Task: estimate the PBEsol result for the band of the bend of OH bonded to two Hf (the 6th highest in wavenumber of 7 such; 2 modes per cell) at the reacting site before the step O-H* + O-Hf(OH)3* → (O)2Hf(OH)2* + H2O (earlier: HfCl4 binds at O-H and loses Cl as HCl, then H2O replaces the grafted group's Cl with OH, releasing HCl (three times)) on hydroxylated monoclinic HfO2(-111), with 2.3 terminal OH and 2.3 bridging OH per nm² (1.3 nm² cell) (remark: such values missed their lab check in r2SCAN+rVV10).
Answer: mean harmonic wavenumber weighted by IR intensity 631 cm⁻¹